r2SCAN+rVV10 gives TlFr2Cl3 (space group R-3c, #167) an energy above hull of 82 meV/atom, a density of 5.35 g/cm³ and a formation energy with spin-orbit coupling of -1.805 eV/atom.
DFT (r2SCAN) predicts that Ag4La3Si4 (space group Immm, #71) has a colour CIELAB (L*) of 73, a colour CIELAB (a*) of 1, a colour CIELAB (b*) of 2 and a colour CIELAB (C*) of 2.
r2SCAN+rVV10 shifted to the HSE06 gap gives C9H3F5O2 (space group P-1) a refractive index at long wavelengths of 1.80, an electronic permittivity of 3.23, a refractive index at 589 nm of 1.89, a birefringence at long wavelengths of 0.666, a birefringence at 589 nm of 0.825 and an onset of direct absorption at 1 per μm of 3.64 eV.
DFT (r2SCAN) predicts that SrPdTeO6 (space group P312) has an electron density of states mass of 4.7 m_e, an effective density of conduction states at 300 K of 2.5e+20 per cm³, a distance to the next conduction band of 0.39 eV, a hole mass of 5.0 m_e, a hole density of states mass of 6.7 m_e and an effective density of valence states at 300 K of 4.3e+20 per cm³.
r2SCAN+rVV10 gives C17H12FNO (space group P-1) an elastic constant (C44) of 4.6 GPa, an elastic constant (C55) of 5.6 GPa, an elastic constant (C66) of 9.1 GPa, an elastic constant (C14) of 0.2 GPa, an elastic constant (C15) of 1.0 GPa and an elastic constant (C16) of 1.3 GPa.
DFT (r2SCAN) gives GaPdMgBa (space group R3m, #160) a mean Bader basin volume (Ba) of 33.4 Å³, a mean Bader basin volume (Mg) of 12.2 Å³, a mean Bader basin volume (Pd) of 35.4 Å³ and a mean Bader basin volume (Ga) of 25.8 Å³.
DFT (r2SCAN) gives Pd6Ge2Si (space group P-62m, #189) an electrons per atom (filled shells, Pd 4d) of 9.3, a band centre from the Fermi level (filled shells, Pd 4d) of -3.41 eV, an electrons per atom (filled shells, Ge 4s) of 1.4, a band centre from the Fermi level (filled shells, Ge 4s) of -9.30 eV, an electrons per atom (filled shells, Ge 4p) of 2.7 and a band centre from the Fermi level (filled shells, Ge 4p) of -4.07 eV.
DFT (r2SCAN) predicts that Mo6WNb2 (space group C2/m, #12) has a plasma frequency of 7.16 eV, a rms Fermi velocity of 8.16 ×10⁵ m/s, a resistivity times mean free path of 8.17 ×10⁻¹⁶ Ω m², a lowest plasma frequency of 7.05 eV, a highest plasma frequency of 7.22 eV and a resistivity times mean free path along best axis of 7.98 ×10⁻¹⁶ Ω m².